formula & space group & system & method & remark & result \\
\hline
half-reaction [SbCl(OH)5]⁻(aq) + 2 H⁺(aq) + 2 e⁻ → [SbCl(OH)3]⁻(aq) + 2 H2O & - & - & ωB97M-V/SMD//B3LYP-D4 with no outer waters & this method missed its lab check; the method's mean absolute error on like measurements is 0.49 V & standard half-cell reduction potential versus SHE 0.64 V \\
(2×1)-reconstructed Si(100) surface with one Si–OH and one Si–H per dimer, all Si–OH on the same side of the row & - & N atom (in C11H24N3Zr; bonded to H, 2 C and Zr) of reacted ZrCp(NMe2)3 (turned into C11H24N3Zr (with H from the slab, on O)), surface coverage 0.85 nm⁻² & r²SCAN ΔSCF on r²SCAN+rVV10 geometries & not checked against measurements; other products may be lower & N 1s binding energy shift with respect to N bound to 2 C and one Zr in gas-phase CpZr(NMe2)3 2.11 eV; initial-state part of the N 1s shift (relative to N bonded to 2 C and Zr in gaseous ZrCp(NMe2)3) 2.57 eV; final-state (screening) part of the N 1s shift (relative to N bonded to 2 C and Zr in gaseous ZrCp(NMe2)3) -0.46 eV \\
amorphous HfO2 surface bearing 6.7 OH groups per nm² & - & reaction O-H* + HfCp2Me2 → O-Hf(C5H5)2Me* + CH4 (HfCp2Me2 = bis(cyclopentadienyl)dimethylhafnium) at a full inhibitor layer of acetylacetone (enol) (bound by Hacac + OH* → C5H7O2* + H2O; 3.3 per nm²), 10 Pa gas pressure, 1.19 nm² cell & transition-state theory on optB88-vdW//r²SCAN+rVV10 & not checked against measurements; a surface atom is drawn up, over an unknown barrier; an unconfirmed saddle; one patch of a glass that a learned potential made; with estimated vibrations & lg(k/s⁻¹) for the reaction starting from the adsorbed state, 250 °C -8.7 \\
wurtzite BeO containing 4.17 at.% magnesium relative to total cations & - & zero pressure, one Be46Mg2O48 SQS & LDA & not checked against measurements & a lattice parameter 2.690 Å; cell length c 4.358 Å \\
amorphous phase of In-Ga-Zn-O with 2:3:1 cation stoichiometry & - & Zn atom (bonded to 4 O; 3.79 Å from the defect) at interstitial H (charge -1; as H on metal; nearest metals Ga at 1.5 Å, Ga at 1.9 Å, Ga at 3.1 Å, Ga at 3.6 Å and In at 3.8 Å) & HSE06 on r²SCAN geometries & such values missed their lab check; a learned potential made the glass; usually not the lowest form at this charge; includes a lasting rearrangement of the glass & ⁶⁷Zn quadrupole coupling constant (C_Q) 12.3 MHz \\
HCOOH* dissociation to HCOO* + H* on CO/Rh(111) with 6.0 CO species/nm² & - & periodic surface cell of 1.01 square nanometres & r²SCAN+rVV10//rev-vdW-DF2 & the same calculation in rev-vdW-DF2 missed its lab check on clean surfaces' barriers; the slab's lower magnetic state isn't used; the clean surface's value is doubtful & transition-state destabilisation relative to the clean surface, both energies referenced to the gas (positive = less stable) -0.11 eV \\
gaseous B(NMe2)2 & - & - & PBE0-D3(BJ) & - & total dipole moment 1.54 D; ε_HOMO -4.62 eV; calculated HOMO–LUMO gap 4.05 eV; zero-point energy (ZPE) 443.4 kJ mol⁻¹; standard molar entropy at 298 K 392 J/(mol K); harmonic ν̃ of the most intense IR band 1593 1/cm \\
P42/nmc ZrO2 containing 3.12 cation% Gd, 3.12 cation% Ga and compensating vacancies on 1.56% of O sites & - & zero pressure, one Zr30GdGaO63 SQS & r²SCAN+rVV10 & this method missed its lab check & E − E_Pca2_1 -8.8 meV per formula unit \\
beta-Si3N4 & - & Pb-for-Si substitution (PbSi), charge -2, atom: Pb with 4 N at 2.23 to 2.59 Å, part of the defect & r²SCAN & - & ground-state partial charge on lead from Bader analysis 1.09 e \\
the gas-phase dissociative electron attachment e⁻ + SeHEt → SeH⁻ + C2H5 & - & - & CCSD(T)//ωB97X-D3(BJ) & not checked against measurements & thermodynamic energy threshold E_thr at 0 K 0.49 eV \\
amorphous phase of In-Ga-Zn-O with 2:1:1 cation stoichiometry & - & O atom (bonded to 4 In; 3.64 Å from the defect) at an O vacancy (charge 0; the missing O was bonded to 1 In and 2 Ga; nearest metals Ga at 1.6 Å, Ga at 1.6 Å, In at 2.1 Å, Zn at 3.2 Å and In at 3.2 Å) & LAK on r²SCAN geometries & such values missed their lab check; a learned potential made the glass & C_Q(¹⁷O) -2.33 MHz \\
bare Ru(0001) & - & reaction Ru(dmbd)(CO)3 → Ru(dmbd)(CO)2* + CO* (Ru(dmbd)(CO)3 = tricarbonyl(2,3-dimethylbutadiene)ruthenium) at a full inhibitor layer of butylphosphonic acid (bound by BuPO3H2 → PC4H10O3* + ½ H2; 5.7 per nm²), 1.57 nm² cell, gas at 10 Pa & transition-state theory on optB88-vdW//r²SCAN+rVV10 & not checked against measurements; a surface atom is drawn up, over an unknown barrier; from a constrained structure, not a true saddle; includes a rearrangement of the surface; other bonds change too; the final products' energy is unknown; the reference layer relaxed to a lower form; the top may be a constrained point on the way into the layer; with estimated vibrations & lg(r_net / s⁻¹) per site, competing pathways excluded, T = 150 °C -62.2; lg(r_net / s⁻¹) per site, competing pathways excluded, T = 250 °C -50.9; lg(r_net / s⁻¹) per site, competing pathways excluded, T = 350 °C -43.1 \\
a-In-Zn-O (cation ratio In:Zn = 1:1) & - & O atom (neighbours Zn at 2.11 Å (which has 4 O), In at 2.12 Å (5 O), In at 2.15 Å (5 O), In at 2.22 Å (6 O); 3.47 Å from the defect) at an O vacancy (charge +1; the missing O was bonded to 3 In and 1 Zn; nearest metals Zn at 1.8 Å, In at 2.1 Å, In at 2.1 Å, In at 2.9 Å and In at 3.1 Å) & HSE06 on r²SCAN geometries & a learned potential made the glass; it may ionize in a larger cell; this form is never the stable one in HSE06 & s contribution to the local spin moment in the PAW sphere 0.006 electrons; p-orbital spin population in the atom's PAW sphere 0.048 electrons \\
gaseous WBr3 & - & name: tungsten tribromide & ωB97M-V//ωB97X-D3(BJ) & - & W(5d) character of the hole left by vertical ionisation 71 %; Br(4p) character of the hole left by vertical ionisation 27 %; r_rms of the orbital vacated on vertical ionisation 1.7 Å \\
clean tungsten (110) surface & - & reaction [CH3O3S]* + MoCl5 → Cl* + [CH3O3S]MoCl4* at a full inhibitor layer of methanesulfonic acid (bound by MeSO3H → CH3SO3* + ½ H2; 6.1 per nm²), 1.48 nm² periodic slab model & rev-vdW-DF2//r²SCAN+rVV10 & not checked against measurements; from a constrained structure, not a true saddle; the adsorbed precursor is ionized, so this holds only at about one per cell & activation barrier from the adsorbed state 4.62 eV \\
cubic BAs & F-43m & interstitial O, neutral & r²SCAN & rough, as an atom is too loosely held to be harmonic & smallest eigenvalue of the on-site force-constant matrix of O 1.4 eV/Å²; middle eigenvalue of the on-site force-constant matrix of O 10.1 eV/Å²; largest eigenvalue of the on-site force-constant matrix of O 61.6 eV/Å² \\
the reaction MoBr4* + Si* → MoBr3* + SiBr* on Mo(110) & - & - & harmonic transition-state theory on rev-vdW-DF2 & this method missed its lab check on barriers; the barrier may be far too high, as the path may not begin at the reactant's lowest pose; only an estimate, as no saddle converged; a reactant or product has no intact minimum & log10(k_f/s⁻¹) at 200 °C, per site at unit coverages -4.0; log10(k_f/s⁻¹) at 300 °C, per site at unit coverages -1.1; log10(k_f/s⁻¹) at 400 °C, per site at unit coverages 1.0 \\
amorphous In-Ga oxide (In:Ga = 1:2) & - & O atom (bonded to 1 In and 2 Ga; 3.46 Å from the defect) at interstitial H (charge +1; as a hydroxyl; nearest metals Ga at 2.4 Å, Ga at 2.5 Å, In at 2.6 Å, In at 2.9 Å and In at 3.1 Å) & HSE06 on r²SCAN geometries & such values missed their lab check; a learned potential made the glass & C_Q(¹⁷O) 5.59 MHz \\
gas-phase dissociative ionization e⁻ + IrCp(SMe2) → Ir(SMe2)⁺ + Cp + 2 e⁻ & - & - & B2GP-PLYP-D3(BJ)//ωB97X-D3(BJ) & not checked against measurements; a ground state's spin is unsure & thermodynamic energy threshold E_thr at 0 K 10.68 eV \\
reaction Co(acac)2(g) + SiHCl3(g) → CoSi(s) + 2/3 CH2CCHCCH(g) + 4/3 C2H4(g) + 4 CO(g) + 2 H2(g) + 3 HCl(g) & - & acac: acetylacetonate & optB88-vdW//rev-vdW-DF2 & this method missed its lab check, putting depositions too far uphill & electronic energy change of the reaction, ΔE 10.16 eV; reaction Gibbs energy at 200 °C with all gaseous species at partial pressures of 1 bar 2.65 eV; reaction Gibbs energy at 300 °C with all gaseous species at partial pressures of 1 bar 1.31 eV; reaction Gibbs energy at 400 °C with all gaseous species at partial pressures of 1 bar -0.03 eV \\
clean copper (111) surface & - & reaction HfCp(NMe2)3 → C11H22HfN3* + H* (by C-H scission; HfCp(NMe2)3 = (cyclopentadienyl)tris(dimethylamido)hafnium) at a full inhibitor layer of pyridine (bound by pyridine → C5H4N* + ½ H2; 4.7 per nm²), 10 Pa gas pressure, 1.48 nm² cell & transition-state theory on rev-vdW-DF2//r²SCAN+rVV10 & not checked against measurements; a product has no bond to the surface, and might desorb; assumes that the H is carried off; the inhibitors move aside, over an unknown barrier; with estimated vibrations & lg(r_net / s⁻¹) per site, competing pathways excluded, T = 150 °C -28.6; lg(r_net / s⁻¹) per site, competing pathways excluded, T = 250 °C -23.6; lg(r_net / s⁻¹) per site, competing pathways excluded, T = 350 °C -20.2 \\
gas-phase ion-pair formation e⁻ + SnCl2(NMe3) → SnCl2⁻ + NMe3⁺ + e⁻ & - & - & ωB97M-V//ωB97X-D3(BJ) & not checked against measurements & thermodynamic energy threshold E_thr at 0 K 7.29 eV \\
the gas-phase dissociative ionization e⁻ + RhI → Rh⁺ + I + 2 e⁻ & - & - & r²SCAN-D4//ωB97X-D3(BJ) & not checked against measurements; includes a large, rough spin-orbit shift; an atom's spin-orbit lowering may be too small & thermodynamic energy threshold E_thr at 0 K 10.39 eV \\
unsupported 6-cation-layer slab model of the rutile (P42/mnm) TiO2 (100) surface & - & 2×2 slab, coverage of 3 HF per 54 Å² on each face & r²SCAN+rVV10 & not checked against measurements & ⟨M–O⟩ bond length of 3-coordinated surface O atoms 1.97 Å; mean QTAIM charge of surface O with 3 nearest-neighbour cations -1.18 e; average metal–OH bond length of surface μ_2-OH 1.98 Å; average net charge from Bader analysis of surface OH attached to 2 metal centers -0.59 e; average bond length d_avg between surface H2O and its 1 coordinating cation 2.13 Å; average Bader charge on surface H2O species coordinated to 1 metal atom 0.07 e \\